Computed values

At the RPBE on rescaled rev-vdW-DF2 geometries level, W in place of one Ti atom 1.1 Å below the Si/Ti-terminated Ti5Si3(0001) surface (remark: the same calculation in rev-vdW-DF2 missed its lab check on pure metals) shows an E$_{sub}$ (W replacing Ti, solid W and Ti as references) of 0.57 eV. At the CCSD(T)//ωB97X-D3(BJ) level, the gas-phase dissociation SiCl2(NH2) → SiCl(NH2) + Cl (remark: not checked against measurements) shows a bond dissociation energy (BDE) at 0 K of 2.64 eV. At the RPBE//rev-vdW-DF2 level, the surface reaction Mo(NH)Br$_2$(ads) → MoBr$_2$(ads) + NH(ads) on Mo/N-terminated β-Mo$_2$N(001) (remark: the saddle has no imaginary mode on a rigid slab) shows a forward activation barrier from the adsorbed reactant of 0.82 eV. According to r2SCAN with HSE06 band edges, Ru on B's site in BN (space group F-43m) (remark: less sure for a partly filled d or f shell; a charge may not be stable; the host's gap may be too narrow) has a (-2/-1) defect level above the top of the valence band of 5.50 eV and a (-2/-1) defect level below the bottom of the conduction band of 0.29 eV. At the optB88-vdW//r2SCAN+rVV10 level, the reaction N-[C2H6ClSi]* + HfCl4 → N-HfCl3* + [C2H6ClSi]Cl at a full inhibitor layer of dichlorodimethylsilane (bound by SiMe2Cl2 + H* → SiC2H6Cl* + HCl; 2.6 per nm²), less one molecule per cell, on a-Si$_3$N$_4$ with 4.3 NH$_2$/nm² and 4.3 NH/nm² (simulation cell cross-section 1.16 nm²) (remark: not checked against measurements; an unconfirmed saddle; its edge-sharing tetrahedra may be unusually reactive; one patch of a glass that a learned potential made; the slab has a lower form) shows a transition-state energy relative to the separated reactants of 1.80 eV and an energy barrier with respect to the adsorbed state of 3.43 eV. According to HSE06 on r2SCAN+rVV10 geometries, a free-standing (100) film of 6 cation layers cut from non-polar orthorhombic (Pbcn) ZrO2 (indexed on a 5.0 × 5.6 × 5.2 Å cell, with 2 H2O taken up on each face per 29 Å² cell) (remark: not checked against measurements; the Pbcn crystal isn't quite a minimum) has an excess energy over the bulk monoclinic (P21/c) polymorph and free H$_2$O molecules at 0 K of 118.1 meV per cation. According to ωB97M-V/SMD//B3LYP-D4 with 12 explicit outer waters, the monocation [Co(CHN$_4$)(H$_2$O)$_5$]⁺ in water solution (octahedral, quartet, ligand bound by 1 ring N; ligand, in any protonation state: tetrazolate) has a sum of IAO charges on the outer-shell water molecules of 0.24 e. According to harmonic transition-state theory on RPBE//rev-vdW-DF2, Ru(CH3CH(CH2)CH3)Cl3* → RuCl3* + CH3CH(CH2)CH3* on the Al-terminated RuAl(100) surface has a base-10 logarithm of the forward reaction rate constant in s⁻¹ at 200 °C of 0.1, a base-10 logarithm of the forward reaction rate constant in s⁻¹ at 300 °C of 2.3 and a base-10 logarithm of the forward reaction rate constant in s⁻¹ at 400 °C of 3.9. At the DFT-r2SCAN level, heavily gallium-doped ZnO (P63mc, 6.25% of the zinc replaced, 2.6×10²¹ dopant atoms/cm³) (non-SOC calculation, ordered array of neutral impurities, host at its undoped r2SCAN lattice constants) (remark: not checked against measurements) shows a band velocity at the Fermi surface normalized to the undoped band's (corrected for the dopant array's band folding) of 1, a spectral weight of the unfolded band at the Fermi surface of 97 %, a contribution of gallium orbitals to the band on the Fermi surface (FS) of 5.0 % and a projected weight of the undoped band on the atom to be replaced, at the Fermi surface of 2.6 %. According to transition-state theory on HSE06-D3(BJ)//r2SCAN+rVV10, the reaction [C4H10O3P]* + Ru(PhEt)(Et-chd) → [C4H10O3P]Ru(PhEt)* + Et-chd (Ru(PhEt)(Et-chd) = (1-ethyl-1,4-cyclohexadiene)(ethylbenzene)ruthenium) at a full inhibitor layer of butylphosphonic acid (bound by BuPO3H2 + OH* → PC4H10O3* + H2O; 3.4 per nm²), less one molecule per cell, on amorphous SiO$_2$ with 4.1 OH per 100 Å² of surface (1.45 nm² surface unit cell, gas-phase pressure of 10 Pa) (remark: not checked against measurements; a spectator ligand has slipped on or left its metal; from a constrained structure, not a true saddle; one patch of a glass that a learned potential made; the constraint may raise the top; the products lie above the transition state; the separated products may be too high; the slab has a lower form; with estimated vibrations) has a log10(r$_{net}$ / s⁻¹) per site at 150 °C, competing reactions neglected of -22.0, a log10(r$_{net}$ / s⁻¹) per site at 250 °C, competing reactions neglected of -18.2 and a log10(r$_{net}$ / s⁻¹) per site at 350 °C, competing reactions neglected of -15.6. According to ωB97M-V//r2SCAN+rVV10, the reaction Mg* + pyridine(g) → Mg(py)* (py = pyridine) at a top Mg atom (originally bonded to 5 Cl) on MgCl2(10-14) (1.56 nm² cell) (remark: not checked against measurements) has a ligand-uptake reaction energy of -1.30 eV. According to r2SCAN+rVV10, a single Os adatom on monolayer MoS$_2$ (remark: this method missed its lab check on barriers) has a ΔE$_{hop}$, easy direction of 1.462 eV.